Simulation summary

| Compound | System | Theory | Remark | Length of the hop over the barrier [Å] | Largest net move of an atom of the glass in the hop over the barrier [Å] | Barrier of that single hop from its shallower side (at coarser settings) [eV] | Barrier of that single hop from its deeper side (at coarser settings) [eV] |
|---|---|---|---|---|---|---|---|
| SiO2 in non-crystalline form | one NH3 molecule, one amorphous cell, at its Si9O9 ring bottleneck, nearest atom 1.99 Å from the center in the gas-free matrix, minimum penetrant–matrix distance H–O 2.14 Å | r2SCAN+rVV10 | a learned potential made the glass; a lower path may be missing | 2.0 | 0.9 | 0.20 | 0.56 |